First-principles data

amorphous InGaZnO$_4$ cooled from the melt at 270 K/ps, O atom (of a hydroxyl; neighbours Zn at 1.96 Å (which has 4 O), Zn at 1.99 Å (4 O), Zn at 2.16 Å (5 O); H at 0.990 Å; 0.99 Å from the defect) at an O vacancy holding two H (charge +2; as one H on metal and a hydroxyl; the missing O was bonded to 2 Ga and 1 Zn; nearest metals Ga at 1.8 Å, Zn at 1.9 Å, Ga at 2.4 Å, In at 2.8 Å and Zn at 3.6 Å)
functional: r2SCAN
remark: not checked against measurements; a learned potential made the glass; includes a lasting rearrangement of the glass; without the cell's charged background, about 0.2 eV higher per unit of positive charge; with the core hole its sign may differ
O 1s XPS binding energy shift (initial-state approximation) referenced to the mean of all O sites in the defect-free film: 1.41 eV
initial-state chemical shift of the O 1s XPS binding energy from the same atom's defect-free value: 1.76 eV

In-Ga-Zn oxide (amorphous, 2:1:1 metal atomic ratio), O atom (bonded to 3 In and 1 Zn; 3.30 Å from the defect) at an O vacancy (charge +2; the missing O was bonded to 2 In, 1 Ga and 1 Zn; nearest metals Zn at 2.2 Å, Ga at 2.4 Å, In at 2.4 Å, In at 2.6 Å and Zn at 3.5 Å)
functional: r2SCAN
remark: not checked against measurements; a learned potential made the glass; without the cell's charged background, about 0.2 eV higher per unit of positive charge; with the core hole its sign may differ
O 1s XPS binding energy shift (initial-state approximation) referenced to the mean of all O sites in the defect-free film: 0.22 eV
initial-state chemical shift of the O 1s XPS binding energy from the same atom's defect-free value: -0.03 eV